Simulation summary

transition-state theory with Eckart tunneling on ωB97M-V//ωB97X-D3(BJ) predicts that the gas-phase proton-transfer reaction Co(CH2CHCH2)(CO)3 + CH3OH → Co(CH3O)(CO)3 + CH3CHCH2 (remark: this method missed its lab check on rates; needs a change of spin, so may be far slower) has a decadic logarithm of the limiting high-pressure reaction probability per collision for the S = 1 pathway at 100 °C of -16.6, a decadic logarithm of the limiting high-pressure reaction probability per collision for the S = 1 pathway at 200 °C of -13.8, a decadic logarithm of the limiting high-pressure reaction probability per collision for the S = 1 pathway at 300 °C of -11.9 and a decadic logarithm of the limiting high-pressure reaction probability per collision for the S = 1 pathway at 400 °C of -10.6. r2SCAN gives an H atom (of a hydroxyl; nearest O at 1.001 and 1.74 Å; its O has Ga at 1.88 Å (which has 4 O), In at 2.24 Å (6 O), Zn at 2.25 Å (5 O)) at interstitial H (charge +1; as a hydroxyl; nearest metals Ga at 2.3 Å, Ga at 2.7 Å, Zn at 2.7 Å, In at 2.8 Å and Zn at 3.0 Å) in a-InGaZnO4 (cooling rate 270 K/ps) (remark: such values missed their lab check, which had only other elements; a learned potential made the glass) a ²H quadrupolar coupling constant (C_Q) of 0.195 MHz and an EFG tensor asymmetry of 0.10. r2SCAN+rVV10 predicts that a free-standing (100) film of 2 cation layers cut from antipolar orthorhombic (Pbca) HfO2 (indexed on a 10.0 × 5.2 × 5.0 Å cell, bare) (remark: not checked against measurements; the k-mesh can miss a band edge) has an E_ea relative to the bulk conduction-band edge (mean of both sides) of 2.62 eV. r2SCAN gives the polar Pca2₁ phase of Hf0.5Zr0.5O2 with 6.25 cat.% Yb and compensating vacancies on 1.56% of O sites (fully relaxed, one Hf15Zr15Yb2O63 special quasirandom structure (SQS), single-domain, x_1 along the long axis and x_3 along P, with P referenced to fluorite) (remark: not checked against measurements) an elastic stiffness coefficient c11 (Voigt notation) of 358 GPa, an elastic stiffness coefficient c22 (Voigt notation) of 387 GPa, an elastic stiffness coefficient c33 (Voigt notation) of 387 GPa, an elastic stiffness coefficient c23 (Voigt notation) of 128 GPa, an elastic stiffness coefficient c13 (Voigt notation) of 109 GPa and an elastic stiffness coefficient c12 (Voigt notation) of 141 GPa. r2SCAN+rVV10//rev-vdW-DF2 gives the decomposition of adsorbed Mo(cyclo[CCHCHCHCHCH]) to an adsorbed molybdenum atom and adsorbed cyclo[CCHCHCHCHCH] on the silicon-terminated (110) surface of Mo3Si (remark: the same calculation in rev-vdW-DF2 missed its lab check; no saddle was found on the path) a proposed-path barrier height above the adsorbed initial state of 1.70 eV. PBE0-D3(BJ) on r2SCAN+rVV10 geometries predicts that one H2 molecule in borophosphosilicate glass (BPSG) with 3 B and 2 P atoms per 14 Si atoms (Si28B6P4O75 cell) (guest in the most stable position of one cell, its centre 3.09 Å from the nearest atom of the empty glass, nearest guest–host pair H–O at 2.74 Å) (remark: not checked against measurements; the glass is a bond-switching model) has a solution energy (relative to the free gas, negative if bound) of -0.15 eV. r2SCAN+rVV10 predicts that a substrate-free Hf0.5Zr0.5O2 film 5 cation layers thick, cut parallel to the (-111) plane of the monoclinic P21/c crystal (layered Hf/Zr ordering, 4 adsorbed HF per face, 44 Å² surface cell) (remark: not checked against measurements; sensitive to the arrangement of H; the k-mesh can miss a band edge) has an E_EA from the bulk CB edge on the high-vacuum-level side of the film of 2.52 eV and an electron affinity from the bulk CBM at the surface with the lower vacuum level of 2.42 eV. harmonic transition-state theory on rev-vdW-DF2 predicts that the reaction C2H2* → 2 CH* on Co/Si-terminated CoSi(100) (remark: this method missed its lab check on barriers) has a base-10 logarithm of the forward reaction rate constant in s⁻¹ at 200 °C of -0.5, a base-10 logarithm of the forward reaction rate constant in s⁻¹ at 300 °C of 1.9, a base-10 logarithm of the forward reaction rate constant in s⁻¹ at 400 °C of 3.6, a log10 of the reverse rate constant in s⁻¹ at 300 °C, per site at unit coverages of 2.3 and a log10 γ at 300 °C, γ = reaction probability per gas-surface collision of 0.0. dielectric-dependent range-separated hybrid r2SCAN predicts that intralayer Ti interstitial in free-standing monolayer 2H-WSe2 (remark: the same atoms are lower as another defect; such values missed their lab check) has a (+/0) charge transition level above the VBM of 0.47 eV, a (+/0) charge transition level below the CBM of 2.11 eV, a charge-state transition energy E(+1/0) on the absolute vacuum scale of -5.30 eV, a (0/-) charge transition level above the VBM of 2.13 eV, a (0/-) charge transition level below the CBM of 0.45 eV and a charge-state transition energy E(0/-1) on the absolute vacuum scale of -3.64 eV. scalar-relativistic r2SCAN gives the Cl + Ba system (two neutral atoms in free space) (lowest-energy electronic solution found, classical scattering integral over the repulsive part of the pair potential, energy as E_CM) (remark: not checked against measurements) a momentum-transfer cross section at 100 eV of 4.90 Å², a momentum-transfer cross section at 300 eV of 2.89 Å², a momentum-transfer cross section at 1000 eV of 1.41 Å² and a momentum-transfer cross section at 3000 eV of 0.680 Å². r2SCAN with HSE06 band edges gives a Pd-for-Zr substitution (PdZr) in polar orthorhombic ZrO2 (remark: less sure for a partly filled d or f shell; a lower state may be missing; the carriers may be the host's own; a charge may not be stable; the host's gap may be too narrow) a (2+/+) charge transition level above the VBM of 0.38 eV and a (2+/+) charge transition level below the CBM of 5.12 eV. r2SCAN+rVV10//rev-vdW-DF2 predicts that the surface reaction AlH(CH3)2Br* + TaBr4* ⟶ Al(CH3)2Br* + TaHBr4* on the Al-terminated Al3Ta(110) slab (remark: this method puts whole depositions too far uphill) has a Δ_rE for separately adsorbed species of -0.13 eV. r2SCAN gives an O atom (bonded to 4 In; 2.53 Å from the defect) at interstitial H (charge -1; as a hydroxyl; nearest metals In at 2.5 Å, In at 2.5 Å, In at 2.6 Å, In at 2.8 Å and In at 2.8 Å) in amorphous In2O3 (remark: such values missed their lab check; a learned potential made the glass; it may ionize in a larger cell; metals trap two of the electrons, and in HSE06 such forms are almost never as stable as charge +1; includes a lasting rearrangement of the glass) a C_Q (e²qQ/h) of ¹⁷O of 1.65 MHz and an EFG tensor asymmetry of 0.88. r2SCAN with HSE06 band edges gives a La-for-Ge substitution (LaGe) in zincblende GeSi (remark: not converged with the cell's size; a charge may not be stable; such peaks were too low in GaN; this method missed its lab check on levels) a luminescence peak if a centre of charge 0 captures an electron radiatively of 0.47 eV. r2SCAN gives the Cu_Ni substitution at the CSL Σ9 (221)[1-10] symmetric tilt boundary in NiAl (CsCl structure) (solute replacing Ni at 2.8 Å from the GB plane, coverage of 1 atom per 0.74 nm²) (remark: not checked against measurements) a segregation energy from substitutional solution in the NiAl bulk (negative when the solute is bound) of -0.14 eV. RPBE on rescaled PBEsol geometries predicts that a foreign Mo atom on the (111) crystal face of Cu (Fm-3m) (unreconstructed vicinal (557), A-type steps, 12.4 Å terraces, Mo adatom attached to the step, one per 7.6 Å of step length) (remark: relaxed with another moment than this method's) has a Mo magnetic moment of 3.2 Bohr magnetons. PBE0-D3(BJ) predicts that gaseous NH2Br has a d_N-H (central atom-ligand bond) of 1.016 angstrom, a d_N-Br (central atom-ligand bond) of 1.885 angstrom, an IAO partial charge of the central N atom of -0.73 e and a QTAIM atomic charge q(N) at the central atom of -0.86 e. B2GP-PLYP-D3(BJ)//ωB97X-D3(BJ) predicts that the gas-phase dissociative ionization e⁻ + SnMe(OMe)2 → SnMe(OMe) + OCH3⁺ (rearranged) + 2 e⁻ (remark: not checked against measurements) has a thermochemical threshold at 0 K of 8.96 eV. r2SCAN+rVV10 gives the reaction Al(Me2amd)* + F* + H(Me2amd)(g) → Al(Me2amd)2* + HF(g) (Me2amd = N,N'-dimethylacetamidinate) at a top Al atom (originally bonded to 5 F) on fivefold-coordinated site on the α-AlF3 (01-12) surface (1.92 nm^2 surface supercell) (remark: not checked against measurements; a state may be metastable) a reaction energy of the ligand's uptake of 1.98 eV. PBEsol predicts that antisite disorder in Ru2Si (Pnma) (long-range order parameter 0.74, where 1 is ordered and 0 random) has a minimum Si–Si nearest-neighbor distance of 2.42 angstrom, a closest Si···Ru contact of 2.29 angstrom and a minimum Ru–Ru nearest-neighbor distance of 2.39 angstrom. r2SCAN+rVV10 predicts that a PtS2 monolayer on a polar α-In2Se3 monolayer (2×2 on √3×√3 cells, rotated by 30°, the polar layer strained to fit) (remark: not checked against measurements) has a biaxial strain of the α-In2Se3 layer of 1.12 %, a magnitude of the electrostatic potential step across a lone α-In2Se3 layer on this lattice of 1.341 V and a PtS2 layer biaxial strain of 0.00 %. r2SCAN predicts that a Si-site vacancy (VSi) in 3C-SiC (F-43m) (μ_tot(q = 0) = 0 μB, μ_tot(q = -1) = 1 μB, q = -1 in a metastable atomic configuration) (remark: the spin is unsure; may be a broken-symmetry spin state; this method missed its lab check) has a (0/-) charge transition level above the VBM of 1.17 eV and a (0/-) charge transition level below the CBM of 0.55 eV. r2SCAN gives monoclinic (P21/c) Hf0.5Zr0.5O2 with Nb on 6.25% of the cation sites and N on 3.12% of the anion sites (stress-free, one quasi-random Hf15Zr15Nb2O62N2 cell) (remark: not checked against measurements) an energy referenced to the polar Pca21 structure of -62.0 meV per formula unit. harmonic transition-state theory on r2SCAN+rVV10//rev-vdW-DF2 predicts that the RhSi(011) surface process NH3* + F* → NH2* + HF* (terminating layer Si, MnP-type crystal, axis order b < a < c) (remark: the same calculation in rev-vdW-DF2 missed its lab check on barriers; the saddle is mainly another motion than the bond's breaking) has a log10 of the forward rate constant in s⁻¹ at 200 °C, per site at unit coverages of -3.2, a log10 of the forward rate constant in s⁻¹ at 300 °C, per site at unit coverages of -0.5, a log10 of the forward rate constant in s⁻¹ at 400 °C, per site at unit coverages of 1.4 and a log10 of the reverse rate constant in s⁻¹ at 300 °C, per site at unit coverages of 12.0. r2SCAN gives Al0.67Sc0.33N (wurtzite), Y content 16.7% of cation sites ((0001) film, -2% biaxial strain, one Al24Sc16Y8N48 SQS) (remark: not checked against measurements) a lattice constant a of 3.336 angstrom and a unit-cell dimension along the c axis of 5.180 angstrom. LDA on r2SCAN geometries gives the three-layer twin on (111) in InP (F-43m) (both boundaries taken together) a −eΔφ across the fault, going toward the cation face (φ = electrostatic potential) of 0.016 eV. r2SCAN+rVV10 predicts that the reaction O-Mg(C5H5)* + H2O → O-Mg(OH)* + CpH (co-reactant's ligand exchange; following O-H* + MgCp2 → O-Mg(C5H5)* + CpH; the grafted Mg is bonded to one O and one OH of the surface) on α-cristobalite SiO2(101) with 4.9 single silanols per nm² (1.63 nm² cell) (remark: not checked against measurements) has a pre-reaction adsorption energy, negative when bound of -1.06 eV, an E(separated products) − E(separated reactants) of -0.08 eV, a reaction energy excluding product desorption (separated reactants to adsorbed products) of -0.78 eV and an energy of desorption of the gaseous product of 0.70 eV. transition-state theory on rev-vdW-DF2//r2SCAN+rVV10 gives the reaction WF5* + H2 → WHF4* + HF on amorphous Si3N4 with 4.3 NH2 and 4.3 NH per nm², carrying the product of N-H* + WF6 → N-WF5* + HF (1.16 nm² cell, gas at 10 Pa) (remark: not checked against measurements; its edge-sharing tetrahedra may be unusually reactive; one patch of a glass that a learned potential made; the adsorbed product is no minimum; the precursor's own reaction is doubtful; the products lie above the transition state; the slab has a lower form) a common logarithm of the net per-site reaction rate in s⁻¹ at 150 °C, competition from other reactions ignored of -13.5, a common logarithm of the net per-site reaction rate in s⁻¹ at 250 °C, competition from other reactions ignored of -9.9, a common logarithm of the net per-site reaction rate in s⁻¹ at 350 °C, competition from other reactions ignored of -7.5 and a common logarithm of the net per-site reaction rate in s⁻¹ at 450 °C, competition from other reactions ignored of -5.7. HSE06 on r2SCAN geometries gives an O atom (bonded to 1 Ga and 3 Zn; to 1 Ga and 2 Zn without the defect; 2.60 Å from the defect) at interstitial H (charge -1; as H on metal; nearest metals Zn at 1.7 Å, In at 1.9 Å, Ga at 2.9 Å, Zn at 3.4 Å and Zn at 3.5 Å) in amorphous In-Ga-Zn-O (In:Ga:Zn = 1:1:2) (remark: such values missed their lab check; a learned potential made the glass; usually not the lowest form at this charge) a C_Q (e²qQ/h) of ¹⁷O of -2.73 MHz. r2SCAN predicts that the O-site N dopant in amorphous InGaZnO (In/Ga/Zn = 1/4/1) (O site originally coordinated by three Ga atoms at 1.81, 1.93 and 1.94 Å) (remark: a learned potential made the glass; not checked against measurements, and a related check on crystals missed; a single hole may be bound too weakly; one site in one model) has a (+/0) charge transition level below the CBM of 1.03 eV and a (+/0) charge transition level above the VBM of 1.05 eV. PBE0-D4//rev-vdW-DF2 predicts that solid Ir(C5H6ClO2)3 (C5H6ClO2 has SMILES CC(=O)C(Cl)=C(C)[O-]) (molecular crystal, space group C2/c, 2 formula units per primitive cell, hypothetical packing copied from the Fe analogue) (remark: the same calculation in rev-vdW-DF2 missed its lab check on differences between like compounds) has a sublimation energy at 0 K without ZPE of 130.0 kJ mol⁻¹, a subl. enthalpy (298 K, ΔE_static − 2RT approximation) of 125.0 kJ mol⁻¹ and a D4 London dispersion contribution to the sublimation energy (no vibrations) of 161.2 kJ mol⁻¹. ωB97X-D3(BJ) predicts that gaseous AlCl2(OEt)⁻ (doublet, anion of: dichloro(ethoxo)aluminium) has a zero-point energy correction of 1.992 eV.